A Xe atom (no bond to the surface) of reacted XeF2 (split into Xe (with no bond to the surface) and 2 × F (on Si)) on amorphous Si₃N₄ with NH₂ and NH surface densities of 4.3 and 4.3 nm⁻², respectively (coverage 0.86 per nm²) was studied in PBEsol ΔSCF on r2SCAN+rVV10 geometries (remark: not checked against measurements; one small patch, and a learned potential made the glass; the surface is metastable, as it has a lower form; other products may be lower), where its ΔBE(Xe 3d5/2) vs. gas-phase XeF₂ (reference Xe bonded to 2 F) equals -4.40 eV.